DFT results

- Tl4HgI6 (P4/mnc): r2SCAN+rVV10 energy spacing of the two uppermost valence bands 0.13 eV